Ca2O2BrCl (C2/m) / rVV10 / calculated band gap 2.63 eV
tetragonal Pd2Ni4ZnCd5 (No. 139), at 4.5 GPa / r2SCAN meta-GGA / D(E) averaged from about 0.4 eV below to about 0.4 eV above E_F 0.380 states/eV per atom
orthorhombic InGa3AlP5 (No. 44) / PET-OMat-S (machine-learned potential) / isotropic shear modulus μ (Hill approximation) 43.78 GPa / VRH Young's modulus 109.6 GPa / VRH Poisson's ratio 0.251 / empirical-model Hv 6.611 GPa / speed of sound (longitudinal, polycrystalline) 5.863 km/s / polycrystalline transverse sound velocity 3.380 km/s
KBiTe2 (R3m) / DFT (PBEsol) (remark: doubtful) / c-axis lattice thermal conductivity at 300 K 1.102 W/m·K
cubic NaAg3TiS4 (No. 215) / HSE06 hybrid DFT / calculated lowest direct band-gap energy E_dir 2.898 eV
monoclinic In3GaP2Sb2 (No. 8) / DFT-LDA / ΔH_f -0.13 eV atom⁻¹
cubic CuZnBi (No. 216) / r2SCAN meta-GGA / D(E) averaged from about 0.2 eV below to about 0.2 eV above E_F 0.306 states/eV per atom / mean magnitude of the group velocity on the Fermi surface 10.66 10⁵ m/s
tetragonal Ba4AuZn (No. 123) / DFT (PBEsol) / elastic stiffness constant C33 26.67 GPa / elastic stiffness constant C44 9.00 GPa / VRH Poisson's ratio 0.251 / speed of sound (longitudinal, polycrystalline) 2.404 km/s / polycrystalline transverse sound velocity 1.386 km/s / Debye temperature from elastic constants 134.5 K